{"formula": "Fe2Co4GaSi (iron cobalt gallium silicide)", "sg": "#166", "xc": "r2SCAN", "elongation of the equilibrium shape": 1.006, "flatness of the equilibrium shape": 1, "mean surface energy of the equilibrium shape [J/m²]": 2.45, "formation energy of a 5 nm particle [eV per atom]": -0.137, "sphericity of the equilibrium shape": 0.94}
{"formula": "Ti3MnCo4", "sg": "R-3m", "xc": "r2SCAN", "elongation of the equilibrium shape": 1, "flatness of the equilibrium shape": 1, "mean surface energy of the equilibrium shape [J/m²]": 2.551, "formation energy of a 5 nm particle [eV per atom]": -0.145, "sphericity of the equilibrium shape": 0.94}
{"formula": "thallium tantalum selenide", "sg": "#217", "xc": "r2SCAN+rVV10", "elongation of the equilibrium shape": 1, "flatness of the equilibrium shape": 1, "share of the equilibrium shape on its main form of face [%]": 90, "mean surface energy of the equilibrium shape [J/m²]": 0.259, "formation energy of a 5 nm particle [eV per atom]": -0.612, "sphericity of the equilibrium shape": 0.93}
{"formula": "perovskite InCrO3", "xc": "r2SCAN+rVV10", "elongation of the equilibrium shape": 1.004, "flatness of the equilibrium shape": 1.08, "mean surface energy of the equilibrium shape [J/m²]": 1.84, "formation energy of a 5 nm particle [eV per atom]": -2.008}
{"formula": "Ba4Mn3O10", "sg": "Cmce", "xc": "r2SCAN+U", "elongation of the equilibrium shape": 1.03, "flatness of the equilibrium shape": 1.211, "share of the equilibrium shape on its main form of face [%]": 42, "mean surface energy of the equilibrium shape [J/m²]": 0.86, "formation energy of a 5 nm particle [eV per atom]": -2.505, "sphericity of the equilibrium shape": 0.89}
{"formula": "Nb5Ge3B", "sg": "#193", "xc": "r2SCAN", "elongation of the equilibrium shape": 1.04, "flatness of the equilibrium shape": 1, "share of the equilibrium shape on its main form of face [%]": 36, "mean surface energy of the equilibrium shape [J/m²]": 2.114, "formation energy of a 5 nm particle [eV per atom]": -0.379, "sphericity of the equilibrium shape": 0.96}
{"formula": "Ag-Zn compound Ag4Zn3", "sg": "#139", "xc": "r2SCAN+rVV10", "elongation of the equilibrium shape": 1, "flatness of the equilibrium shape": 1.05, "mean surface energy of the equilibrium shape [J/m²]": 1.241, "formation energy of a 5 nm particle [eV per atom]": 0.124, "sphericity of the equilibrium shape": 0.95}
{"formula": "In2SbP", "sg": "#115", "xc": "r2SCAN+rVV10", "elongation of the equilibrium shape": 1, "flatness of the equilibrium shape": 1.01, "share of the equilibrium shape on its main form of face [%]": 65, "mean surface energy of the equilibrium shape [J/m²]": 0.62, "formation energy of a 5 nm particle [eV per atom]": -0.075, "sphericity of the equilibrium shape": 0.92}
{"formula": "Li-U-Rh compound Li3URh4", "sg": "#123", "xc": "r2SCAN", "elongation of the equilibrium shape": 1, "flatness of the equilibrium shape": 1.16, "share of the equilibrium shape on its main form of face [%]": 40, "mean surface energy of the equilibrium shape [J/m²]": 1.136, "formation energy of a 5 nm particle [eV per atom]": -0.290, "sphericity of the equilibrium shape": 0.94}
{"formula": "CaNiGe (calcium nickel germanide)", "sg": "#129", "xc": "r2SCAN", "elongation of the equilibrium shape": 1, "flatness of the equilibrium shape": 1.73, "share of the equilibrium shape on its main form of face [%]": 42, "mean surface energy of the equilibrium shape [J/m²]": 0.77, "formation energy of a 5 nm particle [eV per atom]": -0.436, "sphericity of the equilibrium shape": 0.86}
{"formula": "ScCu4Sn", "sg": "F-43m", "xc": "r2SCAN", "elongation of the equilibrium shape": 1, "flatness of the equilibrium shape": 1, "mean surface energy of the equilibrium shape [J/m²]": 0.969, "formation energy of a 5 nm particle [eV per atom]": -0.088, "sphericity of the equilibrium shape": 0.90}
{"formula": "MgTi3N4 (magnesium titanium nitride)", "sg": "#65", "xc": "r2SCAN", "elongation of the equilibrium shape": 1, "flatness of the equilibrium shape": 1.022, "mean surface energy of the equilibrium shape [J/m²]": 1.39, "formation energy of a 5 nm particle [eV per atom]": -1.646, "sphericity of the equilibrium shape": 0.81}